DFT results

MgZr2S4 (P2/m) | hybrid DFT (HSE06) | theoretical band gap: 0.00 eV